Computed values

r2SCAN gives YZr<sub>3</sub>Ru<sub>4</sub> (space group R-3m) a stiffness matrix element C<sub>11</sub> of 270 GPa, a stiffness matrix element C<sub>12</sub> of 113 GPa, a stiffness matrix element C<sub>13</sub> of 129 GPa, a stiffness matrix element C<sub>33</sub> of 245 GPa, a stiffness matrix element C<sub>44</sub> of 98.0 GPa and a stiffness matrix element C<sub>14</sub> of 25.9 GPa. r2SCAN predicts that NaLi6SbO6 (space group R-3m) has a sodium electric field gradient (V<sub>zz</sub>) of -0.72 ×10²¹ V/m², a Na quadrupolar asymmetry parameter η<sub>Q</sub> of 0.00, a modulus of the sodium nuclear quadrupole coupling e²Qq/h of 1.81 MHz, a maximum sodium nuclear quadrupole resonance (NQR) frequency of 0.905 MHz, a lithium electric field gradient (V<sub>zz</sub>) of 0.20 ×10²¹ V/m² and a Li quadrupolar asymmetry parameter η<sub>Q</sub> of 0.34.